DFT results

Task: estimate the HSE06 on r²SCAN+rVV10 geometries result for a 5-layer stack of WS2 in AbA CaC BcB CaC AcA stacking (sites lettered from the bottom, anions in capitals) (remark: not checked against measurements).
Answer: CB edge position (K point) vs. top vacuum level -3.853 eV, fraction of the CBM probability density in layer 1 from the bottom 0.00 %, fraction of the CBM probability density in layer 2 from the bottom 0.00 %, fraction of the CBM probability density in layer 3 from the bottom 100 %, fraction of the CBM probability density in layer 4 from the bottom 0.00 % and fraction of the CBM probability density in layer 5 from the bottom 0.00 %

Q: What does DFT-PBEsol give for the band of the symmetric Mo-F stretch of F bonded to three Mo (one mode per cell) at the reacting site before the step F* + H* → HF (earlier: HF dissociates at a bond to H) on bare Mo(110) (1.1 nm² cell)?
A: The d_avg of the bonds involved in the stretching mode is 2.208 angstrom.

Q: What does harmonic transition-state theory on optB88-vdW//rev-vdW-DF2 give for CH3CCHC(ads) → CH2CCHC(ads) + H(ads) on the Ni(111) surface (remark: the same calculation in rev-vdW-DF2 missed its lab check on barriers)?
A: The lg(k_fwd/s⁻¹) at 200 °C is 8.1, the lg(k_fwd/s⁻¹) at 300 °C is 8.8, the lg(k_fwd/s⁻¹) at 400 °C is 9.4 and the log10 of the site-normalized backward rate constant in s⁻¹ at unit coverages, 300 °C is 8.3.

Task: estimate the hybrid DFT (HSE06) result for substitutional F on the O site in amorphous In-Ga-O (In:Ga = 1:5) (on a threefold O site with Ga neighbors at 1.84, 1.90 and 1.98 Å in the pristine host, Fermi energy at the conduction band edge, with respect to ½F2 and ½O2) (remark: a learned potential made the glass; not checked against measurements; one site in one model).
Answer: ΔE_f (charge +1) -0.17 eV

Task: estimate the DFT (r2SCAN) result for a Ga atom (with a share of the trapped electrons; neighbours O at 1.92, 1.94 and 2.04 Å; nearest metal In at 2.76 Å; 1.43 Å from the defect) at an O vacancy holding one H (charge -1; as H on metal; the missing O was bonded to 3 In and 1 Ga; nearest metals Ga at 1.4 Å, In at 2.0 Å, In at 2.5 Å, In at 3.6 Å and Ga at 3.9 Å) in amorphous In-Ga-Zn oxide (In:Ga:Zn = 3:1:1) (remark: not checked against measurements; a learned potential made the glass; metals trap two of the electrons, and in HSE06 such forms are almost never as stable as charge +1; without the cell's charged background, about 0.2 eV higher per unit of positive charge; with the core hole its sign may differ).
Answer: initial-state Ga 1s core-level binding energy shift relative to the Ga average in the defect-free film 0.54 eV and initial-state Ga 1s core-level shift (CLS) from the same atom's binding energy in the pristine structure 0.03 eV

Task: estimate the harmonic transition-state theory on RPBE//rev-vdW-DF2 result for the reaction Ru(C2H5)Cp(CO)2* → Ru(CH3CH)Cp(CO)2* + H* on Ru(0001) precovered with 5.0 O per nm² (lateral cell area: 1.59 nm²) (remark: may be too fast, as any rise to the separated fragments isn't counted).
Answer: log₁₀ of the reaction probability per gas-surface collision at 300 °C, without blocking by the layer -14.5

Task: estimate the RPBE//rev-vdW-DF2 result for the reaction Ta(CH3)2Cl2* → Ta(CH3)2Cl* + Cl* on N-terminated ε-TaN(10-11) (remark: this method puts whole depositions too far uphill).
Answer: reaction energy E_rxn, non-interacting separate adsorbates -0.95 eV

Q: What does PBEsol ΔSCF on r²SCAN geometries give for a Hf atom (bonded to 5 O at 2.03 to 2.33 Å and 2 W at 3.04 to 3.18 Å; 2.6 Å into the monoclinic HfO2(010) from the electrode's outer plane) in a stack of monoclinic HfO2(010) between W(110) electrodes (remark: atoms' shifts narrowly missed their lab check; one small model of the interface; a final state screened by an electron from the metal, up to 1 eV under the poorly screened one; the oxide's binding energies are probably too high)?
A: The Hf 4f BE shift vs. HfF4(g) (solid from E_F, gas from E_vac) is -9.24 eV.

Q: What does r²SCAN+rVV10 give for the reaction PCl3 → PCl2* + Cl* (opening one of the surface's Si-Si bonds) on H–Si(110) (every top-layer Si singly H-terminated) (slab cell with a surface area of 1.25 nm²) (remark: not checked against measurements)?
A: The reaction energy to the adsorbed products relative to the separated reactants (annealed surface) is 0.18 eV.

Task: estimate the RPBE//rev-vdW-DF2 result for the reaction CH3C(CH)OH* → CH3C(CH)O* + H* on Ir(211) (remark: not checked against measurements).
Answer: reaction energy E_rxn, non-interacting separate adsorbates -0.56 eV

Q: What does r²SCAN-D4/SMD//B3LYP-D4 give for the aqueous cleavage of the As-O bond of As(OH)2-OAs(OH)2 (a cluster model of the native oxide of a III-V compound of As) by HF with H3O⁺ (direct reaction with 1 M pre-associated etchant without forming an adduct, 3 extra explicit solvent waters) (remark: this method missed its lab check)?
A: The relative Gibbs energy of the pre-reactive complex (25 °C, separated reactants as zero) is 13.5 kJ/mol, the G(TS) − G(separated reactants) for As–F bond making, As–O bond breaking and 2 H transfers at 25 °C is 50.3 kJ/mol and the relative Gibbs energy of the post-reaction complex (25 °C, separated reactants as zero) is -2.5 kJ/mol.

Task: estimate the r²SCAN+rVV10 result for the reaction O-H* + HfI4 → O-HfI3* + HI at a full inhibitor layer of bis(dimethylamino)dimethylsilane (bound by SiMe2(NMe2)2 + H* → SiC4H12N* + C2H7N; 1.7 per nm²), less one molecule per cell, on non-crystalline HfO2 with 6.7 surface OH groups per square nanometer (slab cell with a surface area of 1.19 nm²) (remark: not checked against measurements; from a constrained structure, not a true saddle; one patch of a glass that a learned potential made; the top may be a constrained point on the way into the layer).
Answer: transition-state energy referenced to the reactants at infinite separation -1.15 eV and TS energy on the inhibited surface relative to that on the uninhibited surface, each at its best site 0.99 eV

Task: estimate the ωB97M-V//ωB97X-D3(BJ) result for the gas-phase dissociative ionization e⁻ + MoI3 → MoI2⁺ + I + 2 e⁻ (remark: not checked against measurements; includes a large, rough spin-orbit shift).
Answer: thermochemical threshold E_th(0 K) 10.71 eV

Q: What does r²SCAN on HSE06 geometries give for an O–Al defect pair (O(i)–Al(Si)) in β-N4Si3 (P6_3/m) (charge +1, spin 1, about C1 symmetry, nucleus: Si with 4 N at 1.71 to 1.77 Å, 1.77 Å from the atom with the most spin) (remark: the isotropic part lacks core polarization)?
A: The ²⁹Si Fermi contact term is 10.4 MHz and the anisotropic HF interaction constant b for ²⁹Si (defined by A∥ = a + 2b) is -0.02 MHz.

Task: estimate the hybrid DFT (HSE06) result for Ti at a substitutional site (Ti(C)) in cubic diamond (C) (charge -1, spin 1/2, about D2d symmetry, nucleus: C with 3 C at 1.49 Å and 1 Ti at 1.85 Å, 1.85 Å from the atom with the most spin, mean of 4 alike).
Answer: A_iso(¹³C) -12.0 MHz, ¹³C anisotropic hyperfine parameter b (A∥ = a + 2b) 0.78 MHz, atomic spin population (Voronoi partitioning) 0.014 electrons, s-projected spin magnetization within the atom's PAW sphere -0.002 electrons and p contribution to the site's PAW-sphere spin magnetisation -0.012 electrons

Task: estimate the DFT-PBEsol result for t-phase ZrO2 (space group P42/nmc) with 3.12 cation% Sc and 3.12 cation% Nb (zero stress, one Zr30ScNbO64 special quasirandom structure (SQS)) (remark: the same calculation in r2SCAN+rVV10 missed its lab check).
Answer: energy difference from the polar Pca2_1 phase, E − E(Pca2_1) 25.6 meV per formula unit

Task: estimate the ωB97M(2)//PBE0-D3(BJ) result for the gas-phase reaction PCl3 → PCl2 + Cl.
Answer: BDE_298 319.1 kJ/mol

Task: estimate the DFT (r2SCAN) result for an O atom (bonded to 1 In and 3 Zn; 2.54 Å from the defect) at an O vacancy (charge +2; the missing O was bonded to 1 In and 3 Zn; nearest metals Zn at 2.1 Å, In at 2.2 Å, Zn at 2.7 Å, Zn at 2.8 Å and Ga at 3.3 Å) in a-InGaZnO4 (low density, 5.53 g/cc) (remark: not checked against measurements; a learned potential made the glass; without the cell's charged background, about 0.2 eV higher per unit of positive charge; with the core hole its sign may differ).
Answer: initial-state O 1s core-level binding energy shift relative to the O average in the defect-free film 0.92 eV and initial-state O 1s core-level shift (CLS) from the same atom's binding energy in the pristine structure 0.66 eV

Task: estimate the HSE06 on r²SCAN+rVV10 geometries result for Al,Sc-codoped polar orthorhombic (Pca2_1) ZrO2 with Al on 6.25% and Sc on 6.25% of the cation sites and compensating vacancies on 3.12% of the O sites (zero stress, single Zr28Al2Sc2O62 SQS, homogeneous polarization switching via the tetragonal phase) (remark: not checked against measurements; a more distorted form of the stress-free polar phase is lower; the tetragonal structure is distorted; the reversed state isn't stable).
Answer: ΔE‡ to reach the t phase 11.9 meV per formula unit

Q: What does DFT (r2SCAN) give for trigonal O2Si (P3_121) (low-quartz structure, stretched by the same strain along both in-plane axes of (10-10), thickness free to change)?
A: The interatomic distance of the most elongated Si-O neighbor pair at 12% applied biaxial strain is 1.684 angstrom, the interatomic distance of the most elongated Si-O neighbor pair at 14% applied biaxial strain is 1.706 angstrom, the interatomic distance of the most elongated Si-O neighbor pair at 16% applied biaxial strain is 1.731 angstrom, the interatomic distance of the most elongated Si-O neighbor pair at 18% applied biaxial strain is 1.757 angstrom, the interatomic distance of the most elongated Si-O neighbor pair at 20% applied biaxial strain is 1.786 angstrom and the interatomic distance of the most elongated Si-O neighbor pair at 22% applied biaxial strain is 1.817 angstrom.

Task: estimate the ωB97M-V/SMD//B3LYP-D4 result for the transition state in the aqueous cleavage of the Sn-O bond of Sn(OH)3-OSn(OH)3 (a cluster model of SnO2) by OH⁻ (6 further explicit waters, etchant at 1 mol/L, hydrolysis; at this point: Sn-O breaks).
Answer: Sn–O(leaving group) Wiberg bond index 0.05, IAO charge on the central Sn atom 1.95 e and IAO atomic charge on the departing O atom -0.90 e

Task: estimate the LAK on r²SCAN geometries result for an H atom (of a hydroxyl; nearest O at 0.991 and 1.62 Å; its O has Zn at 1.93 Å (which has 4 O), Ga at 1.99 Å (5 O)) at interstitial H (charge -1; as a hydroxyl; nearest metals Zn at 2.3 Å, Zn at 2.3 Å, Ga at 2.5 Å, Ga at 2.8 Å and In at 3.0 Å) in a-In–Ga–Zn–O with cation ratio In:Ga:Zn = 1:1:2 (remark: such values missed their lab check, which had only other elements; a learned potential made the glass; metals trap two of the electrons, and in HSE06 such forms are almost never as stable as charge +1).
Answer: ²H C_Q 0.205 MHz and η (EFG) 0.05

Task: estimate the hybrid DFT (HSE06) result for Ge on N's site in wurtzite GaN (P63mc) (charge 0, spin 1/2, about C1 symmetry, nucleus: Ga with 3 N at 1.95 Å and 1 Ge at 2.24 Å, 2.24 Å from the atom with the most spin) (remark: the isotropic part lacks core polarization).
Answer: gallium-69 hyperfine parameter along the principal axis of weakest coupling -64.5 MHz, ⁶⁹Ga principal hyperfine coupling constant (second largest in magnitude) -66.7 MHz and ⁶⁹Ga principal hyperfine coupling constant (largest in magnitude) -71.5 MHz

Task: estimate the ωB97M-V//ωB97X-D3(BJ) result for gaseous SeH(tBu) (name: (tert-butyl)hydridoselenium).
Answer: E(cation//cation) − E(cation//neutral) -0.06 eV